Calculated properties

At the r2SCAN level, cubic TiMn2Co (No. 216) shows a theoretical band gap in the semiconducting spin channel of 0.37 eV.